DFT results

The band of the Si-O stretch of OH bonded to Hf and Si (mixed with the motion of the slab's own bonds; one mode per cell) at the reacting site before the step O-HfCl3* + H2O → O-HfCl2(OH)* + HCl (earlier: HfCl4 binds at O-H and loses Cl as HCl) on α-cristobalite SiO2(101) with 4.9 single silanols per nm² (1.6 nm² cell) was studied in r2SCAN+rVV10 (remark: such values missed their lab check in r2SCAN+rVV10; less sure, as it couples to atoms that were held), where its harmonic wavenumber equals 829 cm-1 and its harmonic wavenumber with D in place of H equals 808 cm-1.